Calculated properties

Compound & Case & Functional & Remark & Lowest deposition temperature within the ALD window, scanned from 50 to 400 °C [°C] \\
\hline
Ru thermal ALD on Ru(0001) with Ru(CH2CHCHCH2)(CO)3 as the precursor and N2H4 as the co-reactant & doses: 10 Pa for 2 s then 100 Pa for 10 s, with 5 s purges & a mean-field microkinetic model on rev-vdW-DF2 (worse than guessing on published processes) & this model missed its lab check; the precursor already loosens a ligand as it lands; the model has no sink for the precursor's carbon, so any that stays limits growth; rests on which adsorbates are assumed to crowd each other; the precursor may go on decomposing, so the real window may end far lower; the film may be impure; near this end, the cycles swing, perhaps falsely, and their mean is taken & 375 \\
Rh growth on Rh(111) by thermal ALD from (1,3-cyclohexadiene)(ethylcyclopentadienyl)rhodium, CH3CH2I and H2 dosed in that order & doses: 10 Pa for 2 s then 100 Pa for 10 s then 100 Pa for 10 s, with 5 s purges, chd: 1,3-cyclohexadiene & a mean-field microkinetic model on rev-vdW-DF2 (worse than guessing on published processes) & this model missed its lab check; the model has no sink for the precursor's carbon, so any that stays limits growth; the precursor may go on decomposing, so the real window may end far lower; the film may be impure; by-products leave only because the model's crowding weakens their binding & 300 \\